Calculated properties

Q: What does PET-MAD-S 1.6 (machine-learned potential) give for CdMg4S2Se3 [Imm2, No. 44]?
A: The volume is 25.3 A^3/atom.

Q: What does optB88-vdW give for HfW3 [P4/mmm, No. 123]?
A: The volume is 17.1 A^3/atom.

Task: estimate the r2SCAN result for Na3LiBe2S4 [Cm].
Answer: volume 17.5 A^3/atom

Q: What does r2SCAN give for Ga4Te3Se3 [P1, No. 1] (under 6 GPa pressure)?
A: The volume is 25.1 A^3/atom.

Q: What does TPSS give for Zr4N2TeSe [P-6m2]?
A: The volume is 16.8 A^3/atom.

Task: estimate the vdW-DF3-opt1 result for HfSeH2 [R-3m, No. 166] (-3% equibiaxial strain in (0001)).
Answer: volume 12.0 A^3/atom

Q: What does SevenNet-l3i5 (machine-learned potential) give for Mg2TiZn6 [P6/mmm, No. 191]?
A: The volume is 16.3 A^3/atom.

Q: What does Stillinger-Weber (force field) give for Hg2ZnSeTe2 [Imm2, No. 44]?
A: The volume is 29.8 A^3/atom.